Crystal & Symmetry & Case & Functional & Calculated signed energy gap E$_{g}$ including SOC (negative for overlapping bands) [eV] \\
\hline
RhPTe & #198 & temperature: 600, doping: 21 & r²SCAN's bands with HSE06's correction to the gap (with spin-orbit coupling) & 1.17 \\